formula & symmetry & case & functional & result & measured \\
\hline
LuNbO₄ & No. 141 & - & N12 & m_h* (harmonic average over directions) 1.514 mₑ; median energy of optical excitations 8.273 eV & - \\
C₉H₅N & No. 2 & at 1.5 GPa & rVV10 & wavenumber of the lowest-lying optical phonon at the Brillouin zone centre (negative if imaginary) 37.23 cm⁻¹ & - \\
Al₃B₅Sb₅As₃ & No. 156 & - & PET-OMAD-S (machine-learned potential) & bulk modulus B 80 GPa & - \\
SnInScTe4 & - & sheet & r²SCAN & average distance from each atom to its closest neighbor 2.974 Å; out-of-plane distance between the outermost atoms 10.64 Å; lattice parameter a 4.292 Å; mean bond length between the Sc site and its 6 nearest neighbours 2.985 Å & - \\
FeCoMn & No. 62 & +1% axial strain in the [010] direction & r²SCAN & density of states N(E) averaged over approximately E_F ± 0.4 eV 1.190 states/eV per atom; strain energy per atom 1.781 meV atom⁻¹; uniaxial normal stress (compression negative) 5.385 GPa & - \\
Zr₄CrS₄ & No. 87 & - & r²SCAN & ΔE_f -1.35 eV per atom & - \\
zinc-blende AlN & - & at 12 GPa & vdW-DF-cx & calculated bandgap energy 3.29 eV & AlN (zinc blende, F-43m) at ambient pressure: band gap = 5.34 eV (indirect) \\
Zr2WTi2C5 & R3m & - & PET-OMat-S (machine-learned potential) & wavenumber of the lowest-lying optical phonon at the Brillouin zone centre (negative if imaginary) 77.45 cm⁻¹ & - \\